First-principles data

Task: estimate the DFT (PBEsol) result for the (010) surface of RuNi5Al6 (space group Cmmm) (12.3 Å film).
Answer: electronic DOS in a window of about ±0.2 eV centered on the Fermi energy 0.511 states/eV per atom

Task: estimate the vdW-DF3-opt2 result for the PdRh<sub>5</sub>Y<sub>6</sub> (010) surface (space group Cmmm, no. 65) (21.5 Å thick film).
Answer: electronic DOS in a window of about ±0.2 eV centered on the Fermi energy 0.557 states/eV per atom

Task: estimate the HSE06 hybrid DFT result for the CuLa<sub>8</sub>Sn<sub>2</sub> (010) surface (space group P-1, no. 2) (6.4 Å thick film).
Answer: electronic DOS in a window of about ±0.2 eV centered on the Fermi energy 0.518 states/eV per atom

Task: estimate the r2SCAN meta-GGA result for the (010) surface of Sc2NO (space group C2/c) (12.5 Å film).
Answer: electronic DOS in a window of about ±0.2 eV centered on the Fermi energy 0.402 states/eV per atom

Q: What does DFT (PBEsol) give for the HfIr<sub>5</sub>Ta<sub>4</sub> (110) surface (space group P4/mmm, no. 123) (6.1 Å thick film)?
A: The electronic DOS in a window of about ±0.2 eV centered on the Fermi energy is 0.901 states/eV per atom.

Q: What does MS0 give for the Al<sub>2</sub>Ga<sub>3</sub>Y (10-10) surface (space group P-3m1, no. 164) (7.8 Å thick film)?
A: The electronic DOS in a window of about ±0.2 eV centered on the Fermi energy is 0.354 states/eV per atom.

Q: What does HSE06 hybrid DFT give for the AlPd<sub>5</sub>Zn<sub>2</sub> (100) surface (space group I4/mmm, no. 139) (4.0 Å thick film)?
A: The electronic DOS in a window of about ±0.2 eV centered on the Fermi energy is 0.320 states/eV per atom.

Task: estimate the HSE06 hybrid DFT result for the Ag<sub>2</sub>Pt (100) surface (space group P2/m, no. 10) (13.9 Å thick film).
Answer: electronic DOS in a window of about ±0.2 eV centered on the Fermi energy 0.306 states/eV per atom

Task: estimate the BEEF-vdW result for the TaW<sub>5</sub> (100) surface (space group C2/m, no. 12) (19.0 Å thick film).
Answer: electronic DOS in a window of about ±0.2 eV centered on the Fermi energy 0.570 states/eV per atom

Task: estimate the HSE12s result for the Pt<sub>2</sub>SiSr (11-20) surface (space group P6<sub>2</sub>22, no. 180) (10.3 Å thick film).
Answer: electronic DOS in a window of about ±0.2 eV centered on the Fermi energy 0.267 states/eV per atom

Q: What does mBEEF give for the (11-20) surface of LaFe2Si (space group R3m) (3.9 Å film)?
A: The electronic DOS in a window of about ±0.2 eV centered on the Fermi energy is 0.837 states/eV per atom, the near-E<sub>F</sub> spin polarization is -30.85 % and the maximum atom-resolved spin moment is 2.578 μ_B.

Q: What does DFT (PBEsol) give for the Ga<sub>3</sub>Ge<sub>2</sub>PtSr<sub>3</sub> (10-10) surface (space group P-62m, no. 189) (12.4 Å thick film)?
A: The electronic DOS in a window of about ±0.2 eV centered on the Fermi energy is 0.544 states/eV per atom.

Task: estimate the r2SCAN meta-GGA result for the (110) surface of USb (space group Fm-3m) (8.6 Å film).
Answer: electronic DOS in a window of about ±0.2 eV centered on the Fermi energy 0.346 states/eV per atom, near-E<sub>F</sub> spin polarization 67.59 % and maximum atom-resolved spin moment 2.923 μ_B

Q: What does HSE06 hybrid DFT give for the (100) surface of SrMgPdSi2 (space group I-4m2) (8.5 Å film) (remark: doubtful)?
A: The electronic DOS in a window of about ±0.2 eV centered on the Fermi energy is 0.337 states/eV per atom.

Q: What does r2SCAN meta-GGA give for the IrY<sub>3</sub> (100) surface (space group Pnma, no. 62) (10.7 Å thick film)?
A: The electronic DOS in a window of about ±0.2 eV centered on the Fermi energy is 1.308 states/eV per atom.

Task: estimate the DFT (PBEsol) result for LaC8 (space group P6/mmm).
Answer: electronic DOS in a window of about ±0.2 eV centered on the Fermi energy 0.194 states/eV per atom

Task: estimate the HSE06 hybrid DFT result for the HfZn<sub>8</sub> (100) surface (space group I4/mmm, no. 139) (8.3 Å thick film).
Answer: electronic DOS in a window of about ±0.2 eV centered on the Fermi energy 0.308 states/eV per atom

Q: What does DFT (PBEsol) give for the Au<sub>5</sub>Ba (10-10) surface (space group P6/mmm, no. 191) (4.0 Å thick film) (remark: doubtful)?
A: The electronic DOS in a window of about ±0.2 eV centered on the Fermi energy is 0.355 states/eV per atom.

Task: estimate the DFT-LDA result for the Al<sub>3</sub>Ga<sub>2</sub>Zr (001) surface (space group C2/c, no. 15) (15.6 Å thick film).
Answer: electronic DOS in a window of about ±0.2 eV centered on the Fermi energy 0.298 states/eV per atom

Q: What does HSE06 hybrid DFT give for Al<sub>3</sub>Rh<sub>2</sub> (space group P-3m1, no. 164)?
A: The electronic DOS in a window of about ±0.2 eV centered on the Fermi energy is 0.491 states/eV per atom.

Q: What does HSE06 hybrid DFT give for the NNbTa (010) surface (space group P2<sub>1</sub>/m, no. 11) (9.3 Å thick film)?
A: The electronic DOS in a window of about ±0.2 eV centered on the Fermi energy is 0.330 states/eV per atom.

Task: estimate the WC result for the Cu<sub>2</sub>Ni<sub>2</sub>Ru (0001) surface (space group R-3m, no. 166) (10.2 Å thick film).
Answer: electronic DOS in a window of about ±0.2 eV centered on the Fermi energy 0.854 states/eV per atom

Q: What does HSE06 hybrid DFT give for a film, in (10-10) orientation, of GaPt<sub>2</sub>Y (~11 Å thick, indexed on the ordered crystal's axes, outermost Pt replaced by Pd)?
A: The electronic DOS in a window of about ±0.2 eV centered on the Fermi energy is 0.446 states/eV per atom.

Q: What does DFT (PBEsol) give for CrCu<sub>2</sub>Na<sub>2</sub>Te<sub>4</sub> (space group C2/m, no. 12)?
A: The electronic DOS in a window of about ±0.2 eV centered on the Fermi energy is 0.306 states/eV per atom, the near-E<sub>F</sub> spin polarization is 17.07 %, the Voigt–Reuss–Hill shear modulus is 11.89 GPa, the Hill Young's modulus E<sub>H</sub> is 32.10 GPa, the maximum atom-resolved spin moment is 3.011 μ_B and the Poisson's ratio from the Hill-averaged bulk and shear moduli is 0.349.

Q: What does DFT-LDA give for ScAsTe (space group P4/nmm)?
A: The electronic DOS in a window of about ±0.2 eV centered on the Fermi energy is 0.346 states/eV per atom.

Task: estimate the r2SCAN+SOC result for the Ag<sub>3</sub>GaMgZn (100) surface (space group P2<sub>1</sub>/m, no. 11) (14.8 Å thick film) (remark: doubtful).
Answer: electronic DOS in a window of about ±0.2 eV centered on the Fermi energy 0.351 states/eV per atom

Q: What does TASK give for the (001) surface of Ti2VSi6 (space group C222) (19.4 Å film)?
A: The electronic DOS in a window of about ±0.2 eV centered on the Fermi energy is 0.386 states/eV per atom.

Q: What does optB88-vdW give for the Pt<sub>2</sub>Si<sub>2</sub>Zn (110) surface (space group C2/m, no. 12) (12.4 Å thick film)?
A: The electronic DOS in a window of about ±0.2 eV centered on the Fermi energy is 0.255 states/eV per atom.

Task: estimate the TM result for the PdRh (10-10) surface (space group P-3m1, no. 164) (9.4 Å thick film).
Answer: electronic DOS in a window of about ±0.2 eV centered on the Fermi energy 1.807 states/eV per atom

Task: estimate the DFT (PBEsol) result for the Ag<sub>4</sub>Pd<sub>5</sub>Zn (110) surface (space group P4/mmm, no. 123) (8.0 Å thick film) (remark: doubtful).
Answer: electronic DOS in a window of about ±0.2 eV centered on the Fermi energy 0.400 states/eV per atom

Q: What does DFT-LDA give for ScNiAl (space group P-62m) (remark: doubtful)?
A: The electronic DOS in a window of about ±0.2 eV centered on the Fermi energy is 0.756 states/eV per atom.

Q: What does r2SCAN meta-GGA give for the Ga<sub>2</sub>LaPdSi (100) surface (space group Imm2, no. 44) (8.4 Å thick film)?
A: The electronic DOS in a window of about ±0.2 eV centered on the Fermi energy is 0.450 states/eV per atom.